Al<sub>2</sub>ScY<sub>3</sub>N<sub>6</sub> (space group C2)
functional: DFT-PBE
mean distance from Sc to its 6 nearest neighbours: 2.288 Å
mean distance from Y to its 6 nearest neighbours: 2.375 Å

Al<sub>2</sub>In<sub>2</sub>ScYN<sub>6</sub> (space group C2)
functional: DFT-PBE
mean distance from Sc to its 6 nearest neighbours: 2.266 Å
mean distance from Y to its 6 nearest neighbours: 2.352 Å

Al<sub>2</sub>Sc<sub>2</sub>YN<sub>5</sub> (space group C2/m)
functional: DFT-PBEsol
mean distance from Sc to its 6 nearest neighbours: 2.222 Å
mean distance from Al to its 6 nearest neighbours: 2.146 Å

Al<sub>4</sub>ScYN<sub>6</sub> (space group Pm)
functional: DFT (r2SCAN)
mean distance from Sc to its 6 nearest neighbours: 2.273 Å
mean distance from Al to its 6 nearest neighbours: 2.149 Å

Y4ScInN6 (space group Cm)
functional: DFT-PBE
mean distance from Sc to its 6 nearest neighbours: 2.344 Å
mean distance from Y to its 6 nearest neighbours: 2.417 Å

wolframite-type ScTaO4 (space group P2/c)
functional: DFT (r2SCAN)
mean distance from Sc to its 6 nearest neighbours: 2.123 Å

Al<sub>3</sub>Sc<sub>2</sub>YN<sub>6</sub> (space group P2/m)
functional: DFT-PBEsol
mean distance from Sc to its 6 nearest neighbours: 2.188 Å
mean distance from Al to its 6 nearest neighbours: 2.216 Å

InAl<sub>3</sub>Sc<sub>2</sub>N<sub>6</sub> (space group C2/m)
functional: DFT (r2SCAN)
mean distance from Sc to its 6 nearest neighbours: 2.163 Å
mean distance from Al to its 6 nearest neighbours: 2.175 Å

AlGaSc<sub>3</sub>N<sub>5</sub> (space group Cm)
functional: DFT-PBEsol
mean distance from Sc to its 6 nearest neighbours: 2.205 Å

Al<sub>4</sub>GaScIn<sub>2</sub>O<sub>12</sub> (space group P1)
functional: DFT (r2SCAN)
remark: doubtful: two programs disagree under PBEsol
mean distance from Sc to its 6 nearest neighbours: 2.106 Å

ScHfMg<sub>2</sub>Ca<sub>2</sub>Ge<sub>4</sub> (space group Amm2)
functional: DFT-PBEsol
mean distance from Sc to its 6 nearest neighbours: 2.895 Å

ScGaO3 (space group C2/m)
functional: DFT-PBE
mean distance from Sc to its 6 nearest neighbours: 2.138 Å

Al<sub>2</sub>In<sub>3</sub>ScY<sub>2</sub>N<sub>8</sub> (space group Pm)
functional: DFT-PBEsol
mean distance from Sc to its 6 nearest neighbours: 2.275 Å
mean distance from In to its 6 nearest neighbours: 2.310 Å

InSc<sub>2</sub>Y<sub>3</sub>N<sub>6</sub> (space group Cm)
functional: DFT-PBEsol
mean distance from Sc to its 6 nearest neighbours: 2.293 Å

Sc5InY2N8 (space group Pm)
functional: DFT (r2SCAN)
mean distance from Sc to its 6 nearest neighbours: 2.286 Å
mean distance from In to its 6 nearest neighbours: 2.351 Å

InGaScN<sub>3</sub> (space group Pm)
functional: DFT-PBEsol
mean distance from Sc to its 6 nearest neighbours: 2.233 Å
mean distance from Ga to its 6 nearest neighbours: 2.220 Å

InAl<sub>2</sub>ScY<sub>2</sub>N<sub>6</sub> (space group C2/m)
functional: DFT (r2SCAN)
mean distance from Sc to its 6 nearest neighbours: 2.242 Å
mean distance from Al to its 6 nearest neighbours: 2.178 Å

Ta<sub>2</sub>ScYO<sub>8</sub> (space group P2)
functional: DFT (r2SCAN)
mean distance from Sc to its 6 nearest neighbours: 2.152 Å
mean distance from Y to its 6 nearest neighbours: 2.259 Å